Computed values

At the DFT-PBEsol level, LiBiTiSnO6 [R3] (+2.25% uniaxial strain along [11-20]) shows a calculated smallest direct gap of 2.375 eV.
At the GFN1-xTB (tight binding) level, rhombohedral ordered Ga₀.₂Al₀.₈P [R3m] shows a volume of 22 Å³/atom.